Computed values

| Compound | Space group | Case | Functional | Remark | Result |
|---|---|---|---|---|---|
| bare (100) face of MgO | - | surface Mg atom (bonded to 5 O, and to N of the adsorbate; 0.1 Å above the adsorbate-free surface's top heavy atom; one of 3 alike) beside intact adsorbed Zr(NEtMe)4, coverage 0.71 per nm² | HSE06 ΔSCF on r²SCAN+rVV10 geometries | its lab check passed, but had no case like this; its calibration, in a metal, may not carry over | Mg 2p3/2 BE (vs. E_vac of the adsorbate-free surface, one-point calibration to experiment) 53.64 eV |
| amorphous In-Ga-Zn-O (In:Ga:Zn = 2:1:1) | - | O atom (bonded to 3 In and 1 Zn at 1.97 to 2.27 Å), defect-free, quenched sample 5 | LAK on r²SCAN geometries | such values missed their lab check; a learned potential made the glass | ¹⁷O NMR quadrupolar coupling parameter C_Q -2.21 MHz |
| β-phase ZrF4(100) | - | reaction Zr* + F* + SiI4(g) → ZrI* + SiFI3(g) at a top Zr atom (originally bonded to 6 F), 1.54 nm² cell | RPBE//r²SCAN+rVV10 | not checked against measurements | ΔE_uptake of the ligand 0.10 eV |
| Si(100)-(2×1), with one H on each dimer atom | - | etch step (*Si)2(*SiH)GeH + HCl(g) → (*Si)2GeHCl + *SiH2 (HCl breaking the Ge-Si dimer bond; Ge in place of the reacting Si atom), 1.18 nm² cell | r²SCAN+rVV10 | - | ZPE correction to E_ads before reaction 0.03 eV; reaction ZPE change, ΔZPE_rxn (product minus separated reactants) 0.06 eV |
| gaseous BMe2Cl | - | name: chlorodimethylborane | ωB97X-D3(BJ) | - | Hirshfeld charge of the boron atom 0.19 e; Hirshfeld charge q(CH3) of each methyl ligand -0.05 e; Hirshfeld charge of the chlorine atom -0.09 e |
| lead interstitial in amorphous SiO2 | - | charge 0, mean over cells' lowest sites | r2SCAN meta-GGA | not checked against measurements; a learned potential made the glass | heat of solution relative to bulk Pb 2.42 eV; solution energy relative to a free Pb atom -0.39 eV |
| gaseous BrCN | - | name: cyanogen bromide | ωB97M-V without VV10//ωB97X-D3(BJ) | - | μ 3.33 D; mean electronic polarisability at zero frequency 5.49 Å^3 |
| bixbyite In2O3 | - | pair made of an Al-for-In substitution and H at an interstitial site, charge +1, C1 symmetry, local vibrational mode: the 3rd highest of 4, a bend or wag of H across its bond to O | r2SCAN meta-GGA | - | change in harmonic vibrational frequency on ¹⁸O labelling of one ¹⁶O lying 0.98 Å from the H of the defect -1.3 cm-1 |
| Al | Fm-3m | H-H pair (interstitial H), 108-site supercell, 3.61 Å apart, sharing 1 host neighbour, each H beside 4 Al | r2SCAN meta-GGA | not checked against measurements | binding energy (positive for attraction) -0.019 eV |
| cubic BP | - | Mo-for-B substitution, charge +1, 2 unpaired electrons | r2SCAN meta-GGA | - | isotropic on-site force constant of Mo 22.6 eV/Å² |
| MoH2 adsorbate on Mo(111) | - | - | rev-vdW-DF2 | - | shortest adsorbate-surface Mo-Mo bond length 2.42 Å; smallest bond length between H of the adsorbate and Mo of the surface 1.91 Å; longest Mo–H bond in the adsorbed species 1.98 Å |
| reaction Ru(dmbd)(CO)* → Ru(CO)* + dmbd* on Al-terminated RuAl(100) | - | dmbd: 2,3-dimethylbutadiene | harmonic transition-state theory on RPBE//rev-vdW-DF2 | a much lower path may exist; only an estimate, as no saddle converged | log₁₀ of the forward rate constant k_f (s⁻¹) at 200 °C -3.6; log₁₀ of the forward rate constant k_f (s⁻¹) at 300 °C -0.6; log₁₀ of the forward rate constant k_f (s⁻¹) at 400 °C 1.5; log10 of the reverse rate constant in s⁻¹ at 300 °C, per site at unit coverages 5.0 |